Task: estimate the r2SCAN result for hexagonal Ni₁₂Cu₂Si₇ in P6̄, hexagonal.
Answer: states at the Fermi level per eV per atom of its element (Ni 3d) 0.36, states at the Fermi level per eV per atom of its element (Cu 3d) 0.071 and states at the Fermi level per eV per atom of its element (Si 3p) 0.21

Q: What does r2SCAN give for orthorhombic NaCa₂InF₈ in Pmmm, orthorhombic?
A: The electron mass (along a) is 0.65 m_e, the electron mass (along b) is 0.69 m_e and the electron mass (along c) is 1.1 m_e.

Task: estimate the r2SCAN result for orthorhombic Pd₅Au₆ in Cmmm, orthorhombic.
Answer: resistivity times mean free path along worst axis 13.7 ×10⁻¹⁶ Ω m²

Task: estimate the r2SCAN result for tetragonal BaCuAsF in P4/nmm, tetragonal.
Answer: wavelength (dip in reflectance) 450 nm and reflectance (dip in reflectance) 18 %

Task: estimate the r2SCAN result for tetragonal TiPt₅Si in P4/mmm, tetragonal.
Answer: formation energy -0.90 eV/atom

Task: estimate the r2SCAN result for tetragonal Ir₂InB₂ in I4/mmm, tetragonal.
Answer: mean Bader charge (Ir) -0.70 e, mean Bader charge (In) 0.55 e and mean Bader charge (B) 0.43 e

Task: estimate the HSE06 result for orthorhombic LiSr₂NH₂ in Pnma, orthorhombic.
Answer: calculated band gap 2.37 eV

Task: estimate the r2SCAN result for monoclinic W₂Fe₃Pt₄ in C2/m, monoclinic.
Answer: magnetisation 0.64 T and spin polarisation at Fermi level -55 %

Q: What does r2SCAN give for tetragonal Y₃InO in P4/nmm, tetragonal?
A: The quadrupole coupling size (O) is 1.94 MHz and the highest NQR line (O) is 0.581 MHz.

Task: estimate the r2SCAN result for rhombohedral BaIn₂Sn₉ in R3̄m, rhombohedral.
Answer: resistivity times mean free path along worst axis 17.9 ×10⁻¹⁶ Ω m²

Task: estimate the r2SCAN result for orthorhombic Zr₃Cu in Imm2, orthorhombic.
Answer: formation energy -0.03 eV/atom

Q: What does r²SCAN+rVV10 give for 155Gd Mössbauer spectroscopy of triclinic GdS₂Br₂ in P1̄, triclinic?
A: The isomer shift against a source in SmPd3 (Gd) is 0.61 mm/s, the quadrupole coupling (Gd) is 2.18 mm/s, the field gradient Vzz (Gd) is 4.96 ×10²¹ V/m² and the field gradient's asymmetry (Gd) is 0.84.

Q: What does r²SCAN+rVV10 shifted to the HSE06 gap give for rhombohedral CsTlBr₂ in R3̄m, rhombohedral?
A: The onset of direct absorption at 1 per μm is 4.43 eV, the calculated onset above band gap is 0.39 eV, the onset of direct absorption at 10 per μm is 4.87 eV, the direct absorption at 589 nm is 0.00 per μm and the efficiency of an ideal solar cell 0.5 μm thick by direct absorption is 0.0 %.

Task: estimate the r2SCAN result for monoclinic Ni₂Ru₂Ir in P2₁/m, monoclinic.
Answer: states at the Fermi level per eV per atom of its element (Ni 3d) 1.15, states at the Fermi level per eV per atom of its element (Ru 4d) 1.35 and states at the Fermi level per eV per atom of its element (Ir 5d) 0.72

Task: estimate the r2SCAN result for rhombohedral YPd₃Al₉ in R32, rhombohedral.
Answer: resistivity times mean free path along worst axis 33.9 ×10⁻¹⁶ Ω m²

Task: estimate the r²SCAN+rVV10 result for monoclinic Tl₅TaSe₆ in C2/m, monoclinic.
Answer: reflectance (450 nm) 34 %, reflectance (550 nm) 37 %, reflectance (633 nm) 38 % and reflectance (650 nm) 38 %

Q: What does r2SCAN give for titanite-type CaAlTaO₅?
A: The gap slope with pressure is 11.2 meV/GPa, the calculated gap slope with log volume is -1.26 eV, the calculated least direct gap slope with log volume is -0.66 eV and the hydrostatic bulk modulus is 112 GPa.

Task: estimate the r²SCAN+rVV10 result for monoclinic NiAu₂(NH₃)₂(CN)₄ in C2/c, monoclinic.
Answer: energy above hull 177 meV/atom, cohesive energy 4.54 eV/atom, density 3.89 g/cm³ and formation energy with spin-orbit coupling -0.008 eV/atom

Task: estimate the r2SCAN result for tetragonal ZrPt₉Ga₂ in P4/mmm, tetragonal.
Answer: shear modulus 80.3 GPa, Young's modulus 216 GPa, Poisson ratio 0.35, density 17.9 g/cm³, hydrostatic bulk modulus 237 GPa and universal anisotropy index 0.21

Task: estimate the r²SCAN+rVV10 result for monoclinic K₂Pb₂Te₂Se in C2/m, monoclinic.
Answer: electron mass (at 11° from c) 0.22 m_e, electron mass (at 11° from the normal to the bc plane) 0.83 m_e and electron mass (along b) 2.1 m_e

Q: What does r2SCAN give for hexagonal Y₃Mg₃Cu₂Au in P6̄2m, hexagonal?
A: The width of hyperbolic range is 0.00 eV and the mean interband ε2 from 800 to 2500 nm is 36.

Task: estimate the r²SCAN+rVV10 result for Rb3Ac3NpS8 in R-3m.
Answer: electrons per atom (filled shells, Np 5f) 3.9, band centre from the valence band top (filled shells, Np 5f) -0.67 eV, electrons per atom (filled shells, S 3p) 4.8 and band centre from the valence band top (filled shells, S 3p) -1.68 eV

Q: What does HSE06 give for orthorhombic Na₂SnGeO₄ in Pmn2₁, orthorhombic?
A: The calculated band gap is 3.83 eV.

Task: estimate the r²SCAN+U result for cubic Ba₂MnScO₆ in Fm3̄m, cubic.
Answer: formation energy -2.86 eV/atom

Task: estimate the r2SCAN result for orthorhombic NiAl₂Si in Pnma, orthorhombic.
Answer: interband ε2 (0.5 eV) 80, interband ε2 (0.75 eV) 47, interband ε2 (1 eV) 39, interband ε2 (1.25 eV) 33, interband ε2 (1.5 eV) 28 and interband ε2 (2 eV) 29

Task: estimate the r2SCAN result for rhombohedral Nb₂V₃Mn in R3̄m, rhombohedral.
Answer: electrons per atom (filled shells, Nb 4d) 4.3, band centre from the Fermi level (filled shells, Nb 4d) -1.94 eV, electrons per atom (filled shells, V 3d) 3.9, band centre from the Fermi level (filled shells, V 3d) -1.66 eV, electrons per atom (filled shells, Mn 3d) 5.9 and band centre from the Fermi level (filled shells, Mn 3d) -1.89 eV

Q: What does HSE06 give for orthorhombic BaFePu₂N₄ in Cmcm, orthorhombic?
A: The calculated gap of one spin is 2.32 eV.

Task: estimate the r2SCAN result for Chevrel-phase YMo₆S₈ in R3̄, rhombohedral.
Answer: field gradient Vzz (Y) -10.7 ×10²¹ V/m², field gradient's asymmetry (Y) 0.00, field gradient Vzz (Mo) 3.64 ×10²¹ V/m², field gradient's asymmetry (Mo) 0.78, quadrupole coupling size (Mo) 1.94 MHz and highest NQR line (Mo) 0.531 MHz

Task: estimate the r2SCAN result for trigonal Sr₃Al₂WO₉ in P3̄m1, trigonal.
Answer: distance to the next valence band 0.06 eV

Q: What does r2SCAN give for VNi14Al in P4/mmm?
A: The field gradient Vzz (V) is -1.02 ×10²¹ V/m², the field gradient's asymmetry (V) is 0.00, the quadrupole coupling size (V) is 1.28 MHz, the highest NQR line (V) is 0.275 MHz, the field gradient Vzz (Al) is -0.04 ×10²¹ V/m² and the field gradient's asymmetry (Al) is 0.00.

Q: What does HSE06 give for rhombohedral Al₈C₃N₄ in R3̄m, rhombohedral?
A: The calculated band gap is 0.00 eV.

Q: What does r2SCAN give for orthorhombic Ce₂AcCuN₄ in Cmcm, orthorhombic?
A: The formation energy is -1.31 eV/atom.